Ti12C3ON2 (space group Cmm2) / GGA-PBEsol / energy of formation: -1.19 eV/atom
orthorhombic Ni$_3$ZrHf$_2$Mg$_3$ (space group Amm2, no. 38) / SevenNet-0 (machine-learned potential) / energy of formation: -0.22 eV/atom
monoclinic Si$_3$Ge$_4$ (space group C2/m, no. 12) / MACE-MPA-0 (machine-learned potential) / energy of formation: 0.02 eV/atom
triclinic IrLi$_2$I$_3$Br$_3$ (space group P1, no. 1) / rVV10 / energy of formation: -1.00 eV/atom
tetragonal AlZn (space group P4/mmm, no. 123) / r2SCAN meta-GGA / energy of formation: 0.04 eV/atom
YPd2Sn2 (space group P4/nmm) / rev-vdW-DF2 (remark: doubtful: it includes the strain energy of another functional's geometry) / energy of formation: -0.70 eV/atom
tetragonal GaIn$_2$Co$_4$Ru (space group I4mm, no. 107) / PET-OMat-S (machine-learned potential) / energy of formation: 0.12 eV/atom
Mg2SnSiP4 (space group I-4) / GGA-PBEsol / energy of formation: -0.35 eV/atom
orthorhombic B$_5$P$_2$AsSb$_2$ (space group Imm2, no. 44) / r2SCAN+SOC (remark: doubtful: it includes the strain energy of another functional's geometry) / energy of formation: 0.03 eV/atom
IrCo5Ni4 (space group P3m1) / BEEF-vdW / energy of formation: 0.04 eV/atom
tetragonal ScYK$_2$Te$_8$ (space group P422, no. 89) / MS2 (remark: doubtful: it includes the strain energy of another functional's geometry) / energy of formation: -0.99 eV/atom
monoclinic Ga$_2$Zn$_3$Ag$_2$ (space group C2/m, no. 12) / PET-OMAD-S (machine-learned potential) (remark: doubtful: it relaxed to a cell whose proportions differ from the given one's by over 8%) / energy of formation: -0.02 eV/atom
orthorhombic SiC (space group Amm2, no. 38) / r2SCAN+rVV10 / energy of formation: 0.13 eV/atom; vs experimental value: SiC (phase not stated): formation enthalpy -0.338 eV/atom (298 K, marked uncertain)
tetragonal LaNaCs$_2$Br$_5$Cl (space group I4mm, no. 107) / GGA-PBEsol / energy of formation: -2.02 eV/atom
Ti5Nb4 (space group Fmmm) / PET-MAD-S 1.6 (machine-learned potential) (remark: doubtful: it relaxed to a cell whose proportions differ from the given one's by over 8%) / energy of formation: 0.07 eV/atom
hexagonal TlBaSb (space group P6$_3$mc, no. 186) / HSE06 hybrid DFT / energy of formation: -0.78 eV/atom
rhombohedral Pb$_2$BaC$_2$O$_6$F$_2$ (space group R$\bar{3}$m, no. 166) / r2SCAN+rVV10 / energy of formation: -2.19 eV/atom
orthorhombic ordered Ga$_{0.75}$Al$_{0.25}$P$_{0.5}$Sb$_{0.5}$ (space group Pmm2, no. 25) / r2SCAN meta-GGA / energy of formation: -0.33 eV/atom
monoclinic Sr$_2$BaTe$_2$S (space group C2/c, no. 15) / HSE06 hybrid DFT / energy of formation: -2.05 eV/atom
rhombohedral Al$_4$CoRhRu$_2$ (space group R3m, no. 160) / HSE06 hybrid DFT (remark: doubtful: it includes the strain energy of another functional's geometry) / energy of formation: -0.92 eV/atom
monoclinic NiZn$_2$Ba$_3$O$_6$ (space group C2, no. 5) / GGA-PBEsol / energy of formation: -1.93 eV/atom
tetragonal AuPdSrSi$_2$ (space group I$\bar{4}$m2, no. 119) / GAM (remark: doubtful: it includes the strain energy of another functional's geometry) / energy of formation: -0.37 eV/atom
orthorhombic WSSe (space group Pnnm, no. 58) / rev-vdW-DF2 / energy of formation: -0.76 eV/atom
orthorhombic ordered Al$_{0.5}$In$_{1.5}$O$_3$ (space group Imm2, no. 44) / SevenNet-0 (machine-learned potential) / energy of formation: -1.76 eV/atom
monoclinic VCoS$_3$ (space group P2$_1$/m, no. 11) / HSE06 hybrid DFT (remark: doubtful: it includes the strain energy of another functional's geometry) / energy of formation: -0.79 eV/atom
orthorhombic InZr$_5$ (space group Cmmm, no. 65) / GGA-PBEsol / energy of formation: -0.18 eV/atom
tetragonal ordered PbS$_{0.2}$Se$_{0.8}$ (space group I4/m, no. 87) / GGA-PBEsol / energy of formation: -0.54 eV/atom
CaInClBr2 (space group Cmcm) / PET-OMAD-S (machine-learned potential) / energy of formation: -1.66 eV/atom
tetragonal Y$_5$SbBi$_4$ (space group I4/m, no. 87) / r2SCAN meta-GGA / energy of formation: -1.20 eV/atom
orthorhombic CuLaO$_3$ (space group Ama2, no. 40) / GGA-PBEsol / energy of formation: -2.08 eV/atom
tetragonal TaTl$_2$KSe$_4$ (space group I$\bar{4}$2m, no. 121) / r2SCAN meta-GGA / energy of formation: -0.92 eV/atom
tetragonal Cu$_2$Nb (space group I4/mmm, no. 139) / r2SCAN meta-GGA / energy of formation: 0.07 eV/atom